We ran hybrid DFT (HSE06) on monoclinic Li₂SnSe₃ in Cc and found that its calculated band gap is 2.21 eV.
We ran PBE0 on BaZnF4 in Cmc21 and found that its calculated band gap is 7.79 eV.
When orthorhombic PdPtAu in Cmcm is calculated with DFT (r2SCAN), the calculated band gap is 0.00 eV.
We ran r2SCAN+U on monoclinic MoO2 in P21/c (no spin) and found that its calculated band gap is 0.00 eV.
We ran hybrid DFT (HSE06) on tetragonal CrOF in I4₁md and found that its calculated band gap is 4.54 eV.
When Sr6N3H2I in P-3m1 is calculated with hybrid DFT (HSE06), the calculated band gap is 2.82 eV.
When LiFeP in P4/nmm (no spin) is calculated with DFT (r2SCAN), the calculated band gap is 0.00 eV.
When orthorhombic ZrP₂ in Pnma is calculated with DFT (LDA), the calculated band gap is 0.00 eV.
When CaEuSi2N4 in I-4 is calculated with DFT (r2SCAN), the calculated band gap is 1.12 eV.
When BaBPO5 in P3121 is calculated with DD-r2SCANH with spin-orbit coupling, the calculated band gap is 9.68 eV.
When tetragonal LiNi₃O₄ in I4₁22 is calculated with hybrid DFT (HSE06), the calculated band gap is 0.00 eV.
When AcAl2Ge2 in P-3m1 is calculated with DFT (r2SCAN), the calculated band gap is 0.00 eV.
We ran DFT (r2SCAN) on Na2BeO2 in Ibam and found that its calculated band gap is 4.58 eV.
When rhombohedral HoMgHO₂ in R3m is calculated with hybrid DFT (HSE06) (remark: 4f levels left out), the calculated band gap is 5.27 eV.
When rhombohedral AgCuF₆ in R3̄ is calculated with HSE06+D3, the calculated band gap is 2.58 eV.
We ran DFT (r2SCAN) on Mn2FeRhPt2 in P4/nmm and found that its calculated band gap is 0.00 eV.